First-principles data

crystal, symmetry, case, method, result
SnS2, Fd-3m, -, "AMSET without the carriers' screening of phonons (r2SCAN's bands fitted to HSE06's, with spin-orbit coupling)", mobility of holes at 900 K by AMSET 2 cm²/(V s); peak power factor with holes at 900 K by AMSET 17.1 μW/(cm K²); Seebeck coefficient with 10¹⁹ holes per cm³ at 900 K by AMSET 661 μV/K; peak figure of merit with holes at 900 K for an assumed lattice 1.16; mobility of holes at 900 K by AMSET along the second-best axis 2 cm²/(V s); rate at which polar phonons scatter holes in the pure crystal at 900 K 591.9 per ps
PaCoSn, F-43m, "temperature: 900, bands: hse06, carriers: holes, doping: 19", "AMSET without the carriers' screening of phonons (r2SCAN's bands fitted to HSE06's, with spin-orbit coupling)", mobility of holes at 900 K by AMSET 29 cm²/(V s); mobility of holes at 900 K by AMSET along the second-best axis 29 cm²/(V s); share of polar phonons in the pure crystal's scattering of holes at 900 K 96 %; rate at which polar phonons scatter holes in the pure crystal at 900 K 80.3 per ps; mobility with 10¹⁹ holes per cm³ at 900 K by AMSET 28 cm²/(V s); conductivity with 10¹⁹ holes per cm³ at 900 K by AMSET 79 S/cm
La3AlPo6, Cmc21, "temperature: 900, carriers: holes, doping: 19", "AMSET, without screening, in r2SCAN with spin-orbit coupling", mobility of holes at 900 K by AMSET 7 cm²/(V s); Seebeck coefficient with 10¹⁹ holes per cm³ at 900 K by AMSET 426 μV/K; peak power factor with holes at 900 K by AMSET 5.3 μW/(cm K²)
KGaAs4, Pnma, "temperature: 900, bands: hse06, carriers: holes, doping: 19", "AMSET without the carriers' screening of phonons (r2SCAN's bands fitted to HSE06's, with spin-orbit coupling)", mobility of holes at 900 K by AMSET 8 cm²/(V s); mobility of holes at 900 K by AMSET along the second-best axis 8 cm²/(V s); share of polar phonons in the pure crystal's scattering of holes at 900 K 90 %; rate at which polar phonons scatter holes in the pure crystal at 900 K 179.4 per ps; mobility with 10¹⁹ holes per cm³ at 900 K by AMSET 7 cm²/(V s); conductivity with 10¹⁹ holes per cm³ at 900 K by AMSET 11 S/cm
CuYTe2, P3m1, "temperature: 900, bands: hse06, carriers: holes, doping: 19", "AMSET without the carriers' screening of phonons (r2SCAN's bands fitted to HSE06's, with spin-orbit coupling)", mobility of holes at 900 K by AMSET 33 cm²/(V s); mobility of holes at 900 K by AMSET along the second-best axis 30 cm²/(V s); share of polar phonons in the pure crystal's scattering of holes at 900 K 98 %; rate at which polar phonons scatter holes in the pure crystal at 900 K 129.1 per ps; mobility with 10¹⁹ holes per cm³ at 900 K by AMSET 31 cm²/(V s); conductivity with 10¹⁹ holes per cm³ at 900 K by AMSET 49 S/cm
BaSbTe3, P212121, "temperature: 900, carriers: holes, doping: 19", "AMSET, without screening, in r2SCAN with spin-orbit coupling", mobility of holes at 900 K by AMSET 3 cm²/(V s); Seebeck coefficient with 10¹⁹ holes per cm³ at 900 K by AMSET 431 μV/K; peak power factor with holes at 900 K by AMSET 3.6 μW/(cm K²)
CdAg2GeTe4, Pc, -, "AMSET without the carriers' screening of phonons (r2SCAN's bands fitted to HSE06's, with spin-orbit coupling)", mobility of holes at 900 K by AMSET 24 cm²/(V s); peak power factor with holes at 900 K by AMSET 16.4 μW/(cm K²); Seebeck coefficient with 10¹⁹ holes per cm³ at 900 K by AMSET 410 μV/K; peak figure of merit with holes at 900 K for an assumed lattice 0.95; mobility of holes at 900 K by AMSET along the second-best axis 23 cm²/(V s); rate at which polar phonons scatter holes in the pure crystal at 900 K 94.2 per ps
Mg2Sb2Te5, P-3m1, "temperature: 900, bands: hse06, carriers: holes, doping: 19", "AMSET without the carriers' screening of phonons (r2SCAN's bands fitted to HSE06's, with spin-orbit coupling)", mobility of holes at 900 K by AMSET 6 cm²/(V s); mobility of holes at 900 K by AMSET along the second-best axis 7 cm²/(V s); share of polar phonons in the pure crystal's scattering of holes at 900 K 88 %; rate at which polar phonons scatter holes in the pure crystal at 900 K 249.5 per ps; mobility with 10¹⁹ holes per cm³ at 900 K by AMSET 6 cm²/(V s); conductivity with 10¹⁹ holes per cm³ at 900 K by AMSET 10 S/cm
In6S7, P2_1/m, "temperature: 900, bands: hse06, carriers: holes, doping: 19", "AMSET without the carriers' screening of phonons (r2SCAN's bands fitted to HSE06's, with spin-orbit coupling)", mobility of holes at 900 K by AMSET 5 cm²/(V s); mobility of holes at 900 K by AMSET along the second-best axis 6 cm²/(V s); share of polar phonons in the pure crystal's scattering of holes at 900 K 95 %; rate at which polar phonons scatter holes in the pure crystal at 900 K 471.9 per ps; mobility with 10¹⁹ holes per cm³ at 900 K by AMSET 5 cm²/(V s); conductivity with 10¹⁹ holes per cm³ at 900 K by AMSET 8 S/cm
GaInAg2Te2Se2, Pc, -, "AMSET without the carriers' screening of phonons (r2SCAN's bands fitted to HSE06's, with spin-orbit coupling)", mobility of holes at 900 K by AMSET 10 cm²/(V s); peak power factor with holes at 900 K by AMSET 9.4 μW/(cm K²); Seebeck coefficient with 10¹⁹ holes per cm³ at 900 K by AMSET 444 μV/K; peak figure of merit with holes at 900 K for an assumed lattice 0.65; mobility of holes at 900 K by AMSET along the second-best axis 9 cm²/(V s); rate at which polar phonons scatter holes in the pure crystal at 900 K 170.2 per ps
Ba3Al2Sb4, C2/c, "temperature: 900, bands: hse06, carriers: holes, doping: 19", "AMSET without the carriers' screening of phonons (r2SCAN's bands fitted to HSE06's, with spin-orbit coupling)", mobility of holes at 900 K by AMSET 13 cm²/(V s); mobility of holes at 900 K by AMSET along the second-best axis 8 cm²/(V s); share of polar phonons in the pure crystal's scattering of holes at 900 K 97 %; rate at which polar phonons scatter holes in the pure crystal at 900 K 250.2 per ps; mobility with 10¹⁹ holes per cm³ at 900 K by AMSET 12 cm²/(V s); conductivity with 10¹⁹ holes per cm³ at 900 K by AMSET 20 S/cm
CrZr6I12, R-3, "temperature: 900, bands: hse06, carriers: holes, doping: 19", "AMSET without the carriers' screening of phonons (r2SCAN's bands fitted to HSE06's, with spin-orbit coupling)", mobility of holes at 900 K by AMSET 0.0 cm²/(V s); mobility of holes at 900 K by AMSET along the second-best axis 0.0 cm²/(V s); share of polar phonons in the pure crystal's scattering of holes at 900 K 95 %; rate at which polar phonons scatter holes in the pure crystal at 900 K 747.3 per ps; mobility with 10¹⁹ holes per cm³ at 900 K by AMSET 0.0 cm²/(V s); conductivity with 10¹⁹ holes per cm³ at 900 K by AMSET 0.00 S/cm